Computed values

When GaAl<sub>5</sub>P<sub>3</sub>Sb<sub>3</sub> (space group Pmm2, No. 25) is calculated with PET-OMAD-S (machine-learned potential), the bulk elastic modulus is 64 GPa.